Computed values

According to r²SCAN, hexagonal ZnPt3Y2 (P63/mmc) has a unscreened plasma energy of free electrons of 4.03 eV, a least unscreened plasma energy over polarisations of 3.26 eV, a lowest plasmon of 11.75 eV, a sunlight absorbed by an opaque piece of 42 %, a daylight through a 10 nm film of 21 % and a width of hyperbolic range of 0.00 eV.